Computed values

| Compound | Symmetry | Case | Theory | Remark | Surface formation energy [J/m²] |
|---|---|---|---|---|---|
| B2 CsCl (110) | - | slab thickness = 8.6 Å | SevenNet-0 (machine-learned potential) | - | 0.1 |
| LiInO2 (001) | I4_1/amd | slab thickness = 9.5 Å | PBE | - | 0.7 |
| Al3PSb2 | Imm2 | (100) surface, 4.2 Å film | PBEsol | - | 0.6 |
| TbN | Fm-3m | (001) surface, 4.9 Å film | PET-OMat-S (machine-learned potential) | - | 0.9 |
| HfSnO4 (100) | P2_1/m | slab thickness = 11.3 Å | LDA | doubtful: it includes the strain energy of another functional's geometry | 1.8 |
| FeAlF5 (100) | Immm | slab thickness = 5.4 Å | RPBE | doubtful: it includes the strain energy of another functional's geometry | 0.7 |
| clinopyroxene MgGeO3 (001) | - | slab thickness = 10.3 Å | PBE+D3(BJ) | doubtful: it includes the strain energy of another functional's geometry | 1.5 |
| NbAs2 (100) | C2/m | slab thickness = 4.1 Å | PBE | - | 1.0 |